1. tetragonal AlHf6Mo (space group I4/mmm): MACE-MPA-0 (machine-learned potential) (remark: without LO-TO splitting) highest phonon wavenumber at q = 0 (without LO–TO splitting) 240 1/cm
2. monoclinic AgNiSr3 (space group C2/m): MACE-MPA-0 (machine-learned potential) (remark: without LO-TO splitting) highest phonon wavenumber at q = 0 (without LO–TO splitting) 209 1/cm
3. monoclinic CaSr2Zn9 (space group C2/m): PBEsol (remark: doubtful: it relaxed to a cell whose proportions differ from the given one's by over 8%; without LO-TO splitting) highest phonon wavenumber at q = 0 (without LO–TO splitting) 205 1/cm
4. tetragonal MgN4WZn2 (space group I-42m): PET-OMat-S (machine-learned potential) (remark: without LO-TO splitting) highest phonon wavenumber at q = 0 (without LO–TO splitting) 865 1/cm
5. trigonal Cl6CrRbV (space group P312): PBEsol (remark: without LO-TO splitting) highest phonon wavenumber at q = 0 (without LO–TO splitting) 305 1/cm
6. orthorhombic Al5Pd6 (space group Immm): MEAM (force field) (remark: without LO-TO splitting) highest phonon wavenumber at q = 0 (without LO–TO splitting) 335 1/cm
7. hexagonal RuTi5 (space group P63/mmc): PET-OMat-S (machine-learned potential) (remark: without LO-TO splitting) highest phonon wavenumber at q = 0 (without LO–TO splitting) 362 1/cm
8. BaCa2Mg2Sn2 (space group R-3m): MACE-MPA-0 (machine-learned potential) (remark: without LO-TO splitting) highest phonon wavenumber at q = 0 (without LO–TO splitting) 243 1/cm